DFT results

Formula & Space group & System & Theory & Remark & top zone-centre optical mode [1/cm] \\
\hline
La4Cd3Ga & R-3m & - & PET-OMAD-S (machine-learned potential) & without LO-TO splitting & 126 \\
BaAu2Ga2 & I4/mmm & - & r2SCAN meta-GGA & without LO-TO splitting & 162 \\
MgZr2Au3 & P4/mmm & - & DFT (PBEsol) & without LO-TO splitting & 240 \\
delta-Pd2Al3 & P-3m1 & at 3 GPa & MEAM (force field) & without LO-TO splitting & 336 \\